{"formula": "amorphous InGaZnO4", "case": "Ga atom (with a share of the trapped electrons; neighbours O at 1.84, 1.84 and 1.94 Å; nearest metal Ga at 2.60 Å; 2.92 Å from the defect) at an O vacancy holding one H (charge -1; as H on metal; the missing O was bonded to 1 In, 1 Ga and 1 Zn; nearest metals Zn at 2.0 Å, In at 2.1 Å, Ga at 2.2 Å, Ga at 2.6 Å and Ga at 2.9 Å)", "xc": "r2SCAN", "remark": "a learned potential made the glass; it may ionize in a larger cell; metals trap two of the electrons, and in HSE06 such forms are almost never as stable as charge +1", "change in atomic-sphere s occupancy Δns (same atom, with the defect minus without)": 0.07}